CuGaP in P3m1, No. 156; r²SCAN+rVV10; computed band gap: 0.00 eV
HgAs₂S₄ in P2₁/c, No. 14; r2SCAN meta-GGA; computed band gap: 2.21 eV
V₆IrSi in Pm-3, No. 200; revTPSS; computed band gap: 0.00 eV
CoFe₄In₃O₁₂ in P6₃/mmc, No. 194; r²SCAN+U; computed band gap: 1.29 eV